Computed values

| Crystal | Space group | System | Theory | Remark | Result |
|---|---|---|---|---|---|
| La2LiO6Ru | P21/c, No. 14 | -1.5% [010] uniaxial strain | DFT-PBE | not the ground state | longest Ru bond length in the first coordination shell 1.974 Å; mean transverse strain ε_trans 0.421 % |
| BaO6Ru2Sr | Imm2, No. 44 | +0.8% isotropic strain within the (001) plane | DFT-PBE | - | longest Ru bond length in the first coordination shell 2.038 Å; ε⊥ (normal to the (001) plane) -0.665 % |
| Co2NiRuSi8 | C2/m, No. 12 | -0.5% isotropic strain within the (010) plane | DFT-PBE | - | longest Ru bond length in the first coordination shell 2.456 Å; ε⊥ (normal to the (010) plane) 0.535 % |